r2SCAN gives orthorhombic LaTh3Zn2 in Fmm2, no. 42 a density of 9.820 g/cc, a mean nearest-neighbour distance of 3.049 Å, a cell length a of 5.463 Å, a b lattice parameter of 10.90 Å, a unit-cell parameter c of 10.96 Å and an average distance between Th and its 15 nearest neighbours of 3.615 Å.